DFT results

Within PBEsol on HSE06 geometries, Be on Ga's site next to Fe on Ga's site in wurtzite GaN (P63mc) (charge -1, spin 5/2, about C1 symmetry, nucleus: Fe with 4 N at 1.95 to 1.99 Å, part of the defect and with the most spin) (remark: transition-metal guests' couplings missed their lab check; the orbital term is left out, and may be large) is found to have a ⁵⁷Fe isotropic HFC constant of -10.9 MHz and an iron-57 axial hyperfine constant (A∥ − A_iso)/2 of 0.10 MHz.